DFT results

## In2GaAl2Sb5 in Imm2
r2SCAN results
lowest Γ-point phonon frequency excluding acoustic modes (imaginary reported as negative): 41.38 1/cm